Boltzmann transport at a constant relaxation time (r2SCAN's bands fitted to HSE06's, with spin-orbit coupling) gives rhombohedral ThZr6Ni7In3PbBi3 in R3 (temperature: 900, bands: hse06, doping: 19) a CRTA Seebeck coefficient α at 900 K for 10¹⁹ cm⁻³ electron doping of -244 uV/K, an electron inertial (conductivity) effective mass at 900 K for n = 10¹⁹ cm⁻³ of 0.58 m_0, an n-type complexity factor Nv*K* at 900 K and n = 10¹⁹ cm⁻³ of 2.9, a doping-optimized n-type power factor at 900 K for a 10 fs scattering time of 39.6 μW/(cm K²), a peak thermoelectric power factor (PF) for electrons along the most favorable axis at 900 K with a constant relaxation time of 10 fs of 42.9 μW/(cm K²) and a peak σS² along the most favorable axis relative to σS² along the least favorable axis at equal n-type doping (900 K) of 1.3.
Boltzmann transport at a constant relaxation time (r2SCAN's bands fitted to HSE06's, with spin-orbit coupling) predicts that NaZn2AlTe4 in I-42m (temperature: 900, bands: hse06, doping: 19) has a CRTA Seebeck coefficient α at 900 K for 10¹⁹ cm⁻³ electron doping of -231 uV/K, an electron inertial (conductivity) effective mass at 900 K for n = 10¹⁹ cm⁻³ of 0.21 m_0, an n-type complexity factor Nv*K* at 900 K and n = 10¹⁹ cm⁻³ of 0.9, a doping-optimized n-type power factor at 900 K for a 10 fs scattering time of 19.7 μW/(cm K²), a peak thermoelectric power factor (PF) for electrons along the most favorable axis at 900 K with a constant relaxation time of 10 fs of 26.1 μW/(cm K²) and a peak σS² along the most favorable axis relative to σS² along the least favorable axis at equal n-type doping (900 K) of 2.2.
Boltzmann transport at a constant relaxation time (r2SCAN's bands fitted to HSE06's, with spin-orbit coupling) predicts that cubic Au3NbTe4 in P-43m (temperature: 900, bands: hse06, doping: 19) has a CRTA Seebeck coefficient α at 900 K for 10¹⁹ cm⁻³ electron doping of -622 uV/K, an electron inertial (conductivity) effective mass at 900 K for n = 10¹⁹ cm⁻³ of 2.69 m_0, an n-type complexity factor Nv*K* at 900 K and n = 10¹⁹ cm⁻³ of 2.0, a doping-optimized n-type power factor at 900 K for a 10 fs scattering time of 49.7 μW/(cm K²), a peak thermoelectric power factor (PF) for electrons along the most favorable axis at 900 K with a constant relaxation time of 10 fs of 49.7 μW/(cm K²) and a peak σS² along the most favorable axis relative to σS² along the least favorable axis at equal n-type doping (900 K) of 1.0.
Boltzmann transport at a constant relaxation time (r2SCAN's bands fitted to HSE06's, with spin-orbit coupling) gives orthorhombic Mg3BiSb5 in I212121 (temperature: 900, bands: hse06, doping: 19) a CRTA Seebeck coefficient α at 900 K for 10¹⁹ cm⁻³ electron doping of -456 uV/K, an electron inertial (conductivity) effective mass at 900 K for n = 10¹⁹ cm⁻³ of 0.35 m_0, an n-type complexity factor Nv*K* at 900 K and n = 10¹⁹ cm⁻³ of 6.1, a doping-optimized n-type power factor at 900 K for a 10 fs scattering time of 67.2 μW/(cm K²), a peak thermoelectric power factor (PF) for electrons along the most favorable axis at 900 K with a constant relaxation time of 10 fs of 83.0 μW/(cm K²) and a peak σS² along the most favorable axis relative to σS² along the least favorable axis at equal n-type doping (900 K) of 2.2.
a constant relaxation time in r2SCAN+U with spin-orbit coupling predicts that Tl2Ni2O7 in Fd-3m (temperature: 900, doping: 19) has a CRTA Seebeck coefficient α at 900 K for 10¹⁹ cm⁻³ electron doping of -624 uV/K and a Seebeck coefficient at 900 K and a hole concentration of 10¹⁹ cm⁻³ in the constant relaxation time approximation of 576 uV/K.